Simulation summary

Ag6ZnIn (P4/mmm), -1.6% uniaxial strain along [100] by PBE -> cell volume per atom 18 Å3/atom